## AlGaNSb (Pmm2, orthorhombic)
SevenNet-0 (machine-learned potential) results
remark: doubtful: it relaxed to a cell whose proportions differ from the given one's by over 8%
min. optical phonon freq. at Γ (imag. as negative): 62.68 cm-1

## CdMg2O4Zn (P3m1, trigonal)
PBEsol results
calculated band gap E_g: 0.9 eV

## α-GaPO4 (P3121), -2.4% biaxial strain in the (0001) plane
PBE results
remark: doubtful
orientationally averaged effective hole mass (harmonic average): 3.485 m₀

## CuNi (P-6m2, hexagonal)
PBE results
remark: doubtful
net magnetization: 0.1 Bohr magnetons per atom